Simulation summary

Within r²SCAN with semicore states, an In atom (bonded to 5 O at 2.07 to 2.34 Å) in amorphous InGaZnO4 (a-InGaZnO4) (no defects, quench #8) (remark: such values missed their lab check, which had only other elements; a learned potential made the glass) is found to have a ¹¹⁵In C_Q of 275 MHz.